* MgHg2Zn3Se6 (P3m1, trigonal): r2SCAN+D4 (remark: doubtful: it includes the strain energy of another functional's geometry) formation energy from the elements -0.71 eV per atom
* In2GaBSb4 (Pmm2): optB88-vdW (remark: doubtful: it includes the strain energy of another functional's geometry) formation energy from the elements 0.15 eV per atom
* HgZn3Se2Te2 (R3m, rhombohedral): r2SCAN+D3(BJ) formation energy from the elements -0.50 eV per atom
* TiWN2 (P-6m2): DFT-r2SCAN formation energy from the elements -0.94 eV per atom
* MnSnS4 (P2/m): r2SCAN+rVV10 formation energy from the elements -0.70 eV per atom
* Pb2Sb2O4IBr (Pm, monoclinic): r2SCAN+rVV10 formation energy from the elements -1.36 eV per atom
* Sc2CS (P6_3/mmc, hexagonal): DFT (LDA) formation energy from the elements -1.47 eV per atom
* Y4Hf3ZrPb4 (C2/m): PET-OMat-S (machine-learned potential) formation energy from the elements -0.33 eV per atom
* SrAu2 (Fd-3m, cubic): DFT-PBEsol formation energy from the elements -0.58 eV per atom
* Sr2PtH4 (I4/mmm): DFT-PBEsol formation energy from the elements -0.63 eV per atom
* ZrTiPd (P4/nmm): BLYP formation energy from the elements -0.46 eV per atom
* PtCl3I (C2/m): PET-OMAD-S+D3(BJ) (machine-learned potential) formation energy from the elements -0.56 eV per atom
* CuAu2AsS4 (I-42m, tetragonal): MACE-MPA-0 (machine-learned potential) formation energy from the elements 0.01 eV per atom
* ZnAg2SiS4 (Pmn21): SevenNet-l3i5 (machine-learned potential) formation energy from the elements -0.49 eV per atom
* LiSnBi (R-3m, rhombohedral): mBEEF formation energy from the elements -0.18 eV per atom
* ZnRuGa (Pmmm, orthorhombic): DFT-r2SCAN formation energy from the elements -0.22 eV per atom